{"formula": "bcc Ta", "xc": "LDA (VWN)+SOC", "DOS near E_F (about ±0.2 eV) [states/eV per atom]": 1.379, "mean Fermi speed [10⁵ m/s]": 5.916}
{"formula": "GeSi3", "sg": "P21/m", "case": "at 4.5 GPa", "xc": "GFN1-xTB (tight binding)", "atomic volume [Å3/atom]": 21}